Q: What does RPBE on rescaled rev-vdW-DF2 geometries give for an interstitial H atom beneath the Al<sub>3</sub>Ta(110) surface with Al termination (7 H adatoms per cell (10.0 nm⁻²), the most weakly bound one moved to its preferred subsurface site no deeper than 2.15 Å while the rest remain adsorbed) (remark: the same calculation in rev-vdW-DF2 missed its lab check on pure metals)?
A: The relative energy vs. surface H is 0.70 eV.

Task: estimate the LAK on r2SCAN geometries result for a Zn atom (bonded to 4 O at 1.92 to 2.04 Å) in amorphous InGaZnO4 of low density (5.53 g/cm³) (defect-free, quenched sample 7) (remark: such values missed their lab check; a learned potential made the glass).
Answer: ⁶⁷Zn NMR quadrupolar coupling parameter C_Q -8.9 MHz

Q: What does optB88-vdW//r2SCAN+rVV10 give for the reaction triazole → C2H3N3* (with its ring open; triazole = 1,2,4-triazole) on bare (110) face of molybdenum (surface cell area 1.12 nm²) (remark: not checked against measurements)?
A: The E(adsorbed products) − E(separated reactants), with the surface annealed is -4.04 eV.

Q: What does r2SCAN+rVV10 give for the band of the wag of AsH2 bonded to Si (one mode per cell) at the reacting site after the step AsH3(g) → AsH2* + H* (at two bonded surface atoms (bare Si and bare Si)) on otherwise H-covered Si(110) (1.3 nm² cell) (remark: the product may have lower forms)?
A: The vibrational frequency in the harmonic approximation is 579 cm-1.